{"formula": "Y2Ni2Cu3", "sg": "C2/m", "case": "(100) surface, 8.8 Å film", "xc": "HISS", "work function Φ [eV]": 2.97}
{"formula": "PdCu3", "case": "(100) film, about 7 Å thick", "xc": "hybrid DFT (HSE06)", "work function Φ [eV]": 4.59}
{"formula": "AgSbGa2S5", "case": "Sn substituting for Sb in a sheet, 1 in 4", "xc": "DFT-LDA", "remark": "doubtful", "work function Φ [eV]": 4.55}
{"formula": "RuAgCu2", "case": "film, in (11-20) orientation,, about 8 Å thick, with Pt for the outermost Ag", "xc": "hybrid DFT (HSE06)", "work function Φ [eV]": 4.67}
{"formula": "Ta8Au", "sg": "I4/mmm", "case": "(001) surface, 3.4 Å film", "xc": "DFT (PBEsol)", "work function Φ [eV]": 3.98}
{"formula": "MoB", "sg": "I41/amd", "case": "(100) surface, 7.8 Å film", "xc": "HSE12s", "work function Φ [eV]": 4.31}
{"formula": "SrPdSi3", "sg": "I4mm", "case": "(100) surface, 6.4 Å film", "xc": "HSEsol", "work function Φ [eV]": 3.90}
{"formula": "PtNi4Cu4", "sg": "I4/mmm", "case": "(100) surface, 3.8 Å film", "xc": "PBEsol+SOC", "work function Φ [eV]": 4.48}